DFT results

We ran DD-RSH-CAM on germanium-site chromium in triclinic Ge4SeS3 in No. 2 (at the 2i position of the ordered alloy, a site surrounded by 2 S and 1 Se atoms at 2.48 Å on average) (remark: this charge state isn't settled) and found that its d_min(Cr–S), q = 0 is 2.46 angstrom, its distance of the Cr atom from the lattice site, charge 0 is 0.67 angstrom, its d_min(Cr–S), q = -2 is 2.50 angstrom and its distance of the Cr atom from the lattice site, charge -2 is 0.82 angstrom.

When Cr on Pb's site in galena (PbS) in Fm-3m is calculated with r2SCAN+rVV10, the d_min(Cr–S), q = +1 is 2.49 angstrom, the distance of the Cr atom from the lattice site, charge +1 is 0.01 angstrom, the d_min(Cr–S), q = 0 is 2.54 angstrom and the distance of the Cr atom from the lattice site, charge 0 is 0.00 angstrom.